r²SCAN gives ZnMg3S3Se in R3m (+1.5% biaxial strain in the (11-20) plane) a volume of 23.1 Å³/atom. rSCAN gives ZnPtSb in F4̄3m, #216 a volume of 19.8 Å³/atom. LDA gives Mg₃SSe₂ in P3m1, #156 an electron effective mass of 0.21 m_e. r²SCAN predicts that InGa₄AlNP₅ in Cm, #8 has a theoretical smallest direct gap of 0.490 eV. GGA-PBEsol gives CuNiP in P4/nmm a bulk modulus of 169 GPa. LDA predicts that TiSn₅In₂O₂ in I4/mmm, #139 (remark: doubtful: it includes the strain energy of another functional's geometry) has a formation energy of -0.41 eV/atom. PET-MAD-S 1.6 (machine-learned potential) predicts that BaSrCuAs2 in Cmc21 (+3% shear strain between [001] and [010]) (remark: doubtful: it relaxed to a cell whose proportions differ from the given one's by over 8%) has a lowest optical phonon at the zone centre (negative if imaginary) of 53.37 cm⁻¹. r2SCAN-L gives BaPH in R3m a volume of 24.4 Å³/atom. PET-MAD-S 1.6 (machine-learned potential) gives LiRh₆Si₄ in P6̄m2, #187 a bulk modulus of 190 GPa. GGA-PBEsol gives Mg₂Hg₂Zn₃Te₇ in R3m, #160 an elastic Debye temperature of 174.5 K. GGA-PBEsol predicts that VNb₂ in I4/mmm, #139 has a volume of 16.0 Å³/atom. MS2 gives Ca₂BiI in R3̄m, #166 a theoretical smallest direct gap of 1.364 eV. r²SCAN predicts that RuCuAl₂ in P6₃mc, #186 has a resistivity at 300 K of 23.8 μΩ cm. r2SCAN+D3(BJ) predicts that Al₂TeS in C2/m, #12 has a hole mass (harmonic mean over directions) of 0.569 m_e, a highest zone-centre vibration of the computed cell of 465.0 cm⁻¹ and an energy of mixing from AlTe and AlS in the P-3m1 structure of 39.88 meV/atom. SevenNet-l3i5 (machine-learned potential) gives K₂Lu₄TaNbO₁₂ in Cm, #8 a volume of 13.7 Å³/atom. LDA predicts that SrSe in P63/mmc has a theoretical smallest direct gap of 2.219 eV. Measurements on SrSe (phase not stated) find a smallest direct gap of 4.47 eV (2 K, at X). r²SCAN gives Hf₂Pt₃Al in R3̄m, #166 a formation energy of -1.01 eV/atom. r2SCAN0 gives HfO₂ (hafnium dioxide) in Pca2₁, #29 a theoretical band gap of 7.14 eV. In the lab, HfO2 (phase not stated) shows a band gap of 6.07 eV. GGA-PBEsol predicts that GaAlSTe₂ in Cc, #9 has a volume of 28.2 Å³/atom. GGA-PBEsol predicts that MgGeN₂ (magnesium germanium nitride) in Cm, #8 has a lowest optical phonon at the zone centre (negative if imaginary) of 139.0 cm⁻¹, a mean electronic relative permittivity of 5.364 and a long-wavelength refractive index (mean over directions) of 2.316. M06-2X predicts that PtPdSe₄ in P2₁/c, #14 (+1.5% biaxial strain in the (001) plane) has a theoretical band gap of 3.31 eV. LDA gives Sr2BrCl3 in P-4m2 a volume of 27.4 Å³/atom. r²SCAN predicts that TaWC in Cm, #8 has a density of states within about 0.2 eV of the Fermi level of 0.343 states/eV per atom. GFN1-xTB (tight binding) gives In₂Ga₃As₄Sb in R3m, #160 (-2% biaxial strain in the (0001) plane) a volume of 25.3 Å³/atom. HSE predicts that TlAlO₂ in P6₃/mmc, #194 has a theoretical band gap of 0.00 eV. HSE gives MoNi₃ in Pm3̄n, #223 a bulk modulus of 252 GPa. AM05 gives NiCo in Pm3̄m, #221 a volume of 10.5 Å³/atom. MACE-MPA-0 (machine-learned potential) gives Sr₅ZnO₆ in C2/m, #12 a lowest optical phonon at the zone centre (negative if imaginary) of -114.4 cm⁻¹. r²SCAN gives Hf₂VSi₂Ge in Cmmm, #65 (on the lattice of Ti2VSi2Ge) a mean distance to the nearest neighbour of 2.531 Å and a mean distance from the Hf site to its 12 nearest neighbours of 2.795 Å. N12 gives CaTiIrIn in F4̄3m, #216 (remark: doubtful) a mean electronic relative permittivity of 26.81 and a long-wavelength refractive index (mean over directions) of 5.177. LDA predicts that ilmenite-type ZnMnO₃ (remark: doubtful: it includes the strain energy of another functional's geometry) has a formation energy of -1.91 eV/atom. HSE predicts that ScInS₂ in P6₃/mmc, #194 (-1.5% biaxial strain in the (0001) plane) has a lattice constant a of 3.682 Å, a lattice constant c of 15.05 Å, a density of 4.210 g/cm³, a mean distance to the nearest neighbour of 2.716 Å, a shortest distance from S to its first shell of neighbours of 2.575 Å and a longest distance from S to its first shell of neighbours of 2.575 Å.